Simulation summary

r²SCAN run on ordered In0.6Ga0.4P0.4As0.6 (Imm2), (010) biaxial strain, ε = -1.2% finished: volume = 24.6 Å³ per atom
PBEsol run on Ni5Co2Ag4 (Cm) finished: energy of formation = 0.28 eV per atom
rVV10 run on ordered TiSe1.2Te0.8 (P-3m1) (remark: without LO-TO splitting) finished: top optical phonon = 287 cm⁻¹
r²SCAN run on Ga4AlP3As2 (Imm2) finished: longitudinal speed of sound in a polycrystal = 5.965 km/s, transverse speed of sound in a polycrystal = 3.505 km/s, elastic Debye temperature = 417.5 K
rVV10 run on IrSeBr (Pmmn) finished: lowest optical phonon at the zone centre (negative if imaginary) = 58.31 cm⁻¹
EAM (force field) run on Pt2Ag (I4/mmm) finished: shear modulus (Hill average) = 51.06 GPa, Young's modulus (Hill average) = 140.0 GPa, elastic constant C11 = 323.8 GPa, elastic constant C12 = 146.6 GPa, elastic constant C13 = 155.7 GPa, elastic constant C33 = 173.0 GPa
evGW0@PBEsol run on MoTe2 (P-6m2), P = 2 GPa (remark: doubtful) finished: refractive index at 589 nm = 4.848 [experimental value: MoTe2 (2H, P63/mmc): refractive index 4.9 (single crystal, in the basal plane, 77 K, long-wavelength limit, n-type)]
TM run on epsilon-Bi2O3 finished: onset of strong absorption (10 per μm) = 3.168 eV, reflectance at 589 nm = 20.27 %, refractive index at 589 nm = 2.638, extinction coefficient at 589 nm = 0.000, refractive index at 193 nm = 2.032, extinction coefficient at 193 nm = 1.743 [experimental value: Bi2O3 (cubic): refractive index 2.42 (at 589 nm)]